DFT results

DFT (LDA) run on a (111) superlattice of rock-salt MgO and ZnO, 3 and 1 cation planes in turn, stress-free, space group R-3m, pseudocubic axes a ≤ b ≤ c, single domain at 0 K and fixed strain (remark: not checked against measurements; r2SCAN+rVV10 misses the rise in permittivity seen in real (Be,Mg)O films) finished: finite-field dielectric constant along the stacking direction between ±1 MV/cm = 11.2, out-of-plane ΔP at E = 1 MV/cm = 0.90 μC/cm2, capacitive energy density with an electric field of 1 MV/cm across the layers = 0.45 J/cm³
DFT-PBEsol run on 16-formula-unit anatase TiO₂ cell containing 1 substitutional Sc_Ti and 1 interstitial Li_i, lowest arrangement found, stress-free, space group Pmm2, the ideal anatase cell's axes a ≤ b, single domain at 0 K and fixed strain (remark: the same calculation in r2SCAN+rVV10 missed its lab check) finished: secant permittivity along a between ±1 MV/cm = 80.2, Pa(1 MV/cm) − Pa(0) = 7.02 μC/cm2, stored energy density ∫E dP from 0 to 1 MV/cm along a = 3.13 J/cm³
DFT-PBEsol run on anatase TiO2 with 2 Zn for Ti and 4 Sb for Ti in 12 formula units, lowest arrangement found, stress-free, space group Cc, the ideal anatase cell's axes a ≤ b, single domain at 0 K and fixed strain (remark: the same calculation in r2SCAN+rVV10 missed its lab check) finished: differential permittivity along b averaged over fields from −1 to +1 MV/cm = 37.0, change in b-axis polarization from 0 to 1 MV/cm, for the stiffer sign of the field = 3.17 μC/cm2, energy storage density at 1 MV/cm along b, in the stiffer direction = 1.56 J/cm³, ΔPb from 0 to 1 MV/cm (E ∥ b, softer sense) = 3.20 μC/cm2, Wst (1 MV/cm, E ∥ b, softer sense) = 1.58 J/cm³